compound & case & functional & remark & result \\
\hline
clean (110) surface of rutile-phase TiO$_{2}$ following HF adsorption to a coverage of 2.6 molecules/nm² & 1.15 nm² cell & r²SCAN+rVV10 & a rebuilt layer, which a real surface needn't reach; from a provisional projection; sensitive to the slab's thickness & pre-modification mean ICOHP of the back bonds to Ti that survive, at surface O that becomes bonded to 1 added H -6.06 eV; back-bond strength as mean ICOHP after modification, intact O–Ti bonds of surface O bonded to 1 added H -3.57 eV \\
H-covered TiN(100) at a coverage of 8.4 H atoms/nm², starting from the clean surface & 0.71 nm² cell & r²SCAN+rVV10 & a rebuilt layer, which a real surface needn't reach; from a provisional projection & mean pre-modification ICOHP of the unbroken back bonds to Ti for a lifted surface N atom that binds 3 added H -3.41 eV; mean ICOHP after surface treatment for the intact nitrogen–titanium back bonds of a lifted surface N attached to 3 added H -2.82 eV \\